Calculated properties

Q: What does r2SCAN ΔSCF on r2SCAN+rVV10 geometries give for a Cl atom (in Cl3HTa; bonded to Ta; Cl-Ta 2.35 Å; one of 2 alike) of the adsorbed product of the step O-TaCl4* + SiH4 → O-TaHCl3* + SiH3Cl (earlier: TaCl5 binds at O-H and loses Cl as HCl) on SiO2(101) (α-cristobalite, single SiOH: 4.9 nm⁻²) (coverage 0.61 × 10¹⁴ cm⁻²) (remark: not checked against measurements; the product may have lower forms)?
A: The Cl 2p3/2 core-level shift vs. the mean of the 5 Cl atoms bonded to Ta in gas-phase TaCl5 is -1.07 eV, the initial-state term of the Cl 2p3/2 core-level binding-energy shift relative to Cl with an Ta neighbour in gaseous TaCl5, averaged over 5 such atoms is -0.58 eV and the core-hole screening (final-state) term of the Cl 2p3/2 shift relative to Cl bonded to Ta in gaseous TaCl5, a 5-atom average is -0.49 eV.

Q: What does ωB97X-D3(BJ) give for the gas-phase protolysis BCl(OCH3)2 + CH3OH → B(OCH3)3 + HCl?
A: The reacting B-Cl bond length in reactant 1 is 1.78 angstrom, the Mayer bond order of the first reactant's reacting boron–chlorine bond is 1.20, the Hirshfeld charge of B in the first reactant is 0.26 e, the second reactant's reacting H–O bond length is 0.96 angstrom and the MBO(H–O) for the reacting bond in the second reactant is 0.98.

Task: estimate the PBEsol ΔSCF on r2SCAN+rVV10 geometries result for a Zn atom (bonded to 2 O of the surface) of the adsorbed product of the step O-H* + O-ZnEt* → (O)2Zn* + C2H6 (earlier: ZnEt2 binds at O-H and loses Et as C2H6) on hydroxylated monoclinic HfO2 (-111) facet with 2.3 terminal OH and 2.3 μ-OH groups per nm² (coverage 0.76 × 10¹⁴ cm⁻²) (remark: not checked against measurements; the product may have lower forms).
Answer: Zn 2p3/2 core-level shift vs. Zn bonded to 2 C in gas-phase diethylzinc -0.52 eV

Q: What does r2SCAN meta-GGA give for a free-standing (111) slab, 1.09 nm thick, of cubic Nb3Al (#223) (15 atomic layers, Al-terminated on both sides, T = 300 K, transport along [10-1]) (remark: not checked against measurements)?
A: The ballistic conductance per unit width is 3.10 G₀/nm, the conductance per unit cross-section in the ballistic limit is 0.221 ×10¹⁵ S/m², the ballistic conductance per unit area relative to bulk is 0.221 and the CRTA conductivity divided by the bulk value at identical τ is 0.109.

Q: What does TASK on r2SCAN geometries give for ZnO (space group P6_3mc) doped with 5.9×10²⁰ cm⁻³ of As replacing 1.39% of the Zn atoms (periodic array of neutral dopants, undoped r2SCAN lattice, site symmetry m, no SOC) (remark: the same calculation in HSE06 missed its lab check; another form is close in energy, and other methods may prefer it)?
A: The rigid-band optical mass m*_opt along c of the undoped crystal at matched electron density is 0.386 mₑ and the basal-plane (⊥ c) electron conductivity mass of the pristine host under equivalent rigid-band n-type doping is 0.404 mₑ.

Q: What does r2SCAN meta-GGA give for arsenic substituting for oxygen (As_O) in beta-Ga2O3 (#12) (at the 4i position with 3 Ga nearest neighbours at 1.87 Å on average) (remark: this charge state isn't settled)?
A: The QTAIM charge of the As atom with the defect in the +7 charge state is 2.87 e.

Task: estimate the RPBE result for a lone W ad-atom on Fe(100).
Answer: place-exchange energy with a surface atom -0.996 eV

Q: What does HSE06 hybrid DFT give for a vacant N site with H introduced at the defect near the boundary between Si3N4 and (001)-oriented Si (3.7 Å from interface 1 on the amorphous Si3N4 side) (remark: one site in one model; one charge is only metastable; this method missed its lab check)?
A: The defect level (0/-1) above EV of silicon is 2.47 eV.